r2SCAN with HSE06 band edges run on a-Al2O3/largely disordered Hf3Pt interface, with 7 interfacial O atoms per nm² (remark: a learned potential made the glass; doubtful) finished: hole barrier = 4.867 eV
r2SCAN+rVV10 run on film of CdSnAs2(110) on AlSb(110) finished: work of separation = 1.47 J/m², shortest distance across = 2.43 Å, interface dipole = 0.02 eV